DFT results

Formula & Case & Functional & Remark & Energy of the proposed path's top relative to the gas-phase reactant [eV] \\
\hline
reaction Al(iPr-amd)(CH3)2* → Al(iPr-amd)(CH3)* + CH3* on Al/Cu-terminated θ-CuAl2(101) & iPr-amd: N,N'-diisopropylacetamidinate & RPBE//rev-vdW-DF2 & an earlier saddle may be higher; no saddle was found on the path & 1.14 \\